Computed values

Crystal	Case	Functional	Remark	Minimum Al–N bond length [Å]	Largest bonded Al–N distance [Å]
AlN (0001) face with adsorbed fluorine (F/top-layer Al atomic ratio = 0.75)	surface Al atom (bonded to 3 N; 1.8 Å below the adsorbate-free surface's top heavy atom) beside intact adsorbed EtSH, adsorbed at an areal density of 1.00/nm²	r2SCAN+rVV10	the slab has an unscreened polarization field; a bond of the surface opens	1.85	1.86